When a 2D sheet of ordered HfS0.5Se1.5 in Pm (2-layer-thick film) is calculated with rev-vdW-DF2, the ionization potential (IP) is 5.75 eV.

We ran LDA on the (100) surface plane of lanthanum gallium aluminum oxide (La2GaAlO6) in I4/m (10.8-Å-thick slab) and found that its ionization potential (IP) is 6.51 eV.

When the (010) surface of AlGaAs2 in Cm (9.9 Å film) is calculated with PBE, the ionization potential (IP) is 5.26 eV.

We ran r2SCAN+rVV10 on the (110) surface of zinc-blende BP in F-43m (16.1 Å film) and found that its ionization potential (IP) is 5.71 eV.

We ran optB86b-vdW on a 2D sheet of lanthanum oxide iodide (LaOI) in P4/nmm (1 layer thick) and found that its ionization potential (IP) is 6.67 eV.

When a sheet of SnSb2Te4 (under +1% of biaxial strain in its plane) is calculated with PBE+D3(BJ), the ionization potential (IP) is 4.95 eV.

When a (11-20)-oriented KCaCO3F surface in P-6m2 (10.3-Å-thick slab) is calculated with LDA, the ionization potential (IP) is 5.81 eV.

We ran HSE06 on a 2D sheet of AlBN2 and found that its ionization potential (IP) is 6.20 eV.

We ran PBEsol on the (100) surface plane of lithium scandium indium oxide (Li2ScInO4) in I-4m2 (10.6-Å-thick slab) and found that its ionization potential (IP) is 5.33 eV.

When a (001)-oriented rutile hafnium(IV) oxide surface (14.6-Å-thick slab) is calculated with PBE, the ionization potential (IP) is 5.60 eV.

We ran r²SCAN on the (11-20) surface plane of magnesium sulfide (MgS2) in R-3m (3.9-Å-thick slab) and found that its ionization potential (IP) is 5.86 eV.

We ran r²SCAN on the (11-20) surface of Y2ScGaN4 in R3m (8.2 Å film) and found that its ionization potential (IP) is 3.19 eV.